tetragonal ordered CsKTe0.75Se0.25 (I4mm, No. 107) by HSE → excess enthalpy over a mechanical mixture of P4/nmm CsKSe and P4/nmm CsKTe 5.494 meV/atom
triclinic ordered Pd2Al0.5Ga0.5S3 (P1, No. 1) by GGA-PBEsol → atomic volume 18.5 Å³/atom
orthorhombic CGeY3 (Cmcm, No. 63) by r²SCAN → unit-cell parameter a 3.757 angstrom, unit-cell parameter b 12.44 angstrom, c lattice constant 9.524 angstrom
LaRhPdGa2 (P4/nmm), (100) surface, 8.7 Å film by DFT-LDA → density of states N(E) averaged over approximately E_F ± 0.2 eV 0.771 states/eV per atom